{"formula": "tetragonal PdCoP", "sg": "P4/nmm, tetragonal", "case": "r2SCAN structure", "xc": "HSE06", "resistivity–mean free path product for transport along a, constant-λ approximation [×10⁻¹⁶ Ω m²]": 37.1, "resistivity–mean free path product for transport along c, constant-λ approximation [×10⁻¹⁶ Ω m²]": 32.8, "ρλ (constant λ, from direction-averaged σ) [×10⁻¹⁶ Ω m²]": 35.5}